DFT results

formula & space group & system & theory & remark & S at carrier concentration 1e+18 cm⁻³ and T = 300 K [μV K⁻¹] & S at carrier concentration 1e+19 cm⁻³ and T = 300 K [μV K⁻¹] & S at carrier concentration 1e+20 cm⁻³ and T = 300 K [μV K⁻¹] & S at carrier concentration 1e+21 cm⁻³ and T = 300 K [μV K⁻¹] \\
\hline
Ca$_{2}$SnTe$_{3}$ & Immm & hole transport & r²SCAN + SOC & The undoped crystal's own electrons and holes change the coefficient by 10 μV/K or more up to 10¹⁸ per cm³ at 900 K, and the second set's often at heavier doping and lower temperature too. Those values hang on the gap, and on giving electrons and holes the same relaxation time. r2SCAN usually makes a gap too narrow. HSE06 gives these bands a gap of 1.51 eV & 581 & 385 & 208 & 38 \\